{"compound": "MoRu₂Ni", "space_group": "P6̄m2, #187", "method": "r2SCAN meta-GGA", "resistivity–mean free path product in the basal plane [10⁻¹⁶ Ω m²]": 5.486, "c-axis resistivity–mean free path product [10⁻¹⁶ Ω m²]": 6.635}
{"compound": "TiZnAl", "space_group": "P6̄m2, #187", "system": "in the unit cell of TiZnGa", "method": "r2SCAN meta-GGA", "resistivity–mean free path product in the basal plane [10⁻¹⁶ Ω m²]": 37.77, "c-axis resistivity–mean free path product [10⁻¹⁶ Ω m²]": 8.762}
{"compound": "Y₂AuO₂", "space_group": "I4/mmm, #139", "method": "DFT (PBEsol)", "resistivity–mean free path product in the basal plane [10⁻¹⁶ Ω m²]": 15.26, "c-axis resistivity–mean free path product [10⁻¹⁶ Ω m²]": 1374, "Poisson's ratio ν_H in the Hill approximation": 0.327, "longitudinal wave speed c_L in a polycrystal [km s⁻¹]": 4.274, "transverse wave speed c_T in a polycrystalline solid [km s⁻¹]": 2.166, "elastic Debye temperature θ_D [K]": 279.4}
{"compound": "Au2InSn", "space_group": "I-4m2", "method": "r2SCAN meta-GGA", "resistivity–mean free path product in the basal plane [10⁻¹⁶ Ω m²]": 10.67, "c-axis resistivity–mean free path product [10⁻¹⁶ Ω m²]": 10.66}
{"compound": "Y₂Ir₃Cu", "space_group": "R3̄m, #166", "method": "DFT (PBEsol)", "resistivity–mean free path product in the basal plane [10⁻¹⁶ Ω m²]": 11.70, "c-axis resistivity–mean free path product [10⁻¹⁶ Ω m²]": 12.08, "Poisson's ratio ν_H in the Hill approximation": 0.327, "longitudinal wave speed c_L in a polycrystal [km s⁻¹]": 4.635, "transverse wave speed c_T in a polycrystalline solid [km s⁻¹]": 2.352, "elastic Debye temperature θ_D [K]": 305.1}
{"compound": "Li", "space_group": "Im-3m", "system": "+2.4% uniaxial strain along [001]", "method": "r2SCAN meta-GGA", "resistivity–mean free path product in the basal plane [10⁻¹⁶ Ω m²]": 9.638, "c-axis resistivity–mean free path product [10⁻¹⁶ Ω m²]": 9.655, "E_strain [meV per atom]": -0.149, "uniaxial tensile stress (negative in compression) [GPa]": -0.011}
{"compound": "ZrAgZn₂", "space_group": "P4/mmm, #123", "method": "DFT (PBEsol)", "resistivity–mean free path product in the basal plane [10⁻¹⁶ Ω m²]": 12.75, "c-axis resistivity–mean free path product [10⁻¹⁶ Ω m²]": 8.291, "Poisson's ratio ν_H in the Hill approximation": 0.355, "longitudinal wave speed c_L in a polycrystal [km s⁻¹]": 4.397, "transverse wave speed c_T in a polycrystalline solid [km s⁻¹]": 2.083, "elastic Debye temperature θ_D [K]": 271.6}
{"compound": "BaLuTe2", "space_group": "R-3m", "method": "r2SCAN meta-GGA", "resistivity–mean free path product in the basal plane [10⁻¹⁶ Ω m²]": 20.64, "c-axis resistivity–mean free path product [10⁻¹⁶ Ω m²]": 26.18}
{"compound": "ZrSi₂Ge", "space_group": "I4/mmm, #139", "system": "in the unit cell of ZrGa₂Ge", "method": "DFT (PBEsol)", "resistivity–mean free path product in the basal plane [10⁻¹⁶ Ω m²]": 8.729, "c-axis resistivity–mean free path product [10⁻¹⁶ Ω m²]": 9.391}
{"compound": "SrIrZn2", "space_group": "R3m", "method": "r2SCAN meta-GGA", "resistivity–mean free path product in the basal plane [10⁻¹⁶ Ω m²]": 15.07, "c-axis resistivity–mean free path product [10⁻¹⁶ Ω m²]": 31.23}
{"compound": "SrPdGa3", "space_group": "I4mm", "method": "DFT (PBEsol)", "resistivity–mean free path product in the basal plane [10⁻¹⁶ Ω m²]": 10.72, "c-axis resistivity–mean free path product [10⁻¹⁶ Ω m²]": 15.86, "Poisson's ratio ν_H in the Hill approximation": 0.313, "longitudinal wave speed c_L in a polycrystal [km s⁻¹]": 4.121, "transverse wave speed c_T in a polycrystalline solid [km s⁻¹]": 2.151, "elastic Debye temperature θ_D [K]": 263.9}
{"compound": "ordered Nb₀.₅Ta₀.₅C", "space_group": "R3̄m, #166", "method": "r2SCAN meta-GGA", "resistivity–mean free path product in the basal plane [10⁻¹⁶ Ω m²]": 7.667, "c-axis resistivity–mean free path product [10⁻¹⁶ Ω m²]": 9.266}
{"compound": "ScAg2Ga", "space_group": "P4/mmm", "method": "r2SCAN meta-GGA", "resistivity–mean free path product in the basal plane [10⁻¹⁶ Ω m²]": 12.29, "c-axis resistivity–mean free path product [10⁻¹⁶ Ω m²]": 24.19}
{"compound": "YScZn₂", "space_group": "P4/mmm, #123", "method": "r2SCAN+D3(BJ)", "resistivity–mean free path product in the basal plane [10⁻¹⁶ Ω m²]": 11.42}
{"compound": "MoPt₂Cu", "space_group": "P4/mmm, #123", "method": "r2SCAN meta-GGA", "resistivity–mean free path product in the basal plane [10⁻¹⁶ Ω m²]": 8.580, "c-axis resistivity–mean free path product [10⁻¹⁶ Ω m²]": 9.943}
{"compound": "HfZr₂Ag", "space_group": "P4/mmm, #123", "method": "DFT (PBEsol)", "resistivity–mean free path product in the basal plane [10⁻¹⁶ Ω m²]": 13.77, "Poisson's ratio ν_H in the Hill approximation": 0.309, "longitudinal wave speed c_L in a polycrystal [km s⁻¹]": 4.345, "transverse wave speed c_T in a polycrystalline solid [km s⁻¹]": 2.286, "elastic Debye temperature θ_D [K]": 277.4}